Calculated properties

cubic Cd3PbS4 (Pm-3m, #221); MACE-MPA-0 (machine-learned potential) (remark: doubtful: the cell and its end members may not have kept one structure); enthalpy of mixing ΔH_mix from the Fm-3m end members PbS and CdS: 45.04 meV per atom